Computed values

[HSE06 on r2SCAN geometries] a-InGaZnO4 model prepared by cooling at 3 K/ps, Ga atom (bonded to 4 O; 2.71 Å from the defect) at interstitial H (charge -1; as a hydroxyl; nearest metals Zn at 2.5 Å, Ga at 2.7 Å, Ga at 2.8 Å, Zn at 2.8 Å and In at 2.9 Å) (remark: such values missed their lab check; a learned potential made the glass; metals trap two of the electrons, and in HSE06 such forms are almost never as stable as charge +1): NQCC C_Q for Ga-71 = 27.7 MHz
[LAK on r2SCAN geometries] amorphous In-Ga-Zn-O (In:Ga:Zn = 1:3:2), Ga atom (bonded to 4 O; 3.94 Å from the defect) at interstitial H (charge +1; as a hydroxyl; nearest metals Ga at 2.5 Å, Ga at 2.6 Å, In at 2.9 Å, In at 3.3 Å and Zn at 3.5 Å) (remark: such values missed their lab check; a learned potential made the glass): NQCC C_Q for Ga-71 = 10.4 MHz
[DFT (r2SCAN)] amorphous Ga2O3, Ga atom (bonded to 5 O at 1.85 to 2.24 Å), undefected host, quenched structure no. 3 (remark: such values missed their lab check; a learned potential made the glass; the sign means little, as η is near 1): NQCC C_Q for Ga-71 = -15.9 MHz, EFG asymmetry parameter η = 0.92
[DFT (r2SCAN)] amorphous In-Ga-Zn-O (In:Ga:Zn = 2:1:1), Ga atom (bonded to 4 O; 3.67 Å from the defect) at an O vacancy holding one H (charge -1; as H on metal; the missing O was bonded to 1 In, 1 Ga and 1 Zn; nearest metals In at 2.2 Å, In at 2.6 Å, Ga at 3.3 Å, Zn at 3.6 Å and Ga at 3.8 Å) (remark: such values missed their lab check; a learned potential made the glass; it may ionize in a larger cell; metals trap two of the electrons, and in HSE06 such forms are almost never as stable as charge +1; includes a lasting rearrangement of the glass): NQCC C_Q for Ga-71 = 18.8 MHz, EFG asymmetry parameter η = 0.58